ordered H3In0.5Ga0.5NF3 (Cm) by PBEsol (remark: doubtful) -> direction-averaged hole mass m_h (harmonic mean) 4.277 m_0